First-principles data

[HSE06] neodymium indate perovskite: density = 7.49 g/cm³, energy above competing phases = 18 meV/atom
[r2SCAN] Ba5W4O15 (P-3m1): shear modulus = 73 GPa, Young's modulus = 186 GPa
[r2SCAN+rVV10] Cs3La6Sb3TeS5 (No. 157): density = 5.04 g/cm³, cohesive energy = 4.89 eV/atom
[r2SCAN] Na3FeCrV3O12 (No. 206): shear modulus = 54 GPa, Young's modulus = 136 GPa